r2SCAN+rVV10 gives Hg4BeSe5 [I-4] a distance to the next valence band of 0.00 eV. r²SCAN predicts that Mg2In3Ga4 [P-1] has a resistivity times mean free path along worst axis of 17.8 ×10⁻¹⁶ Ω m².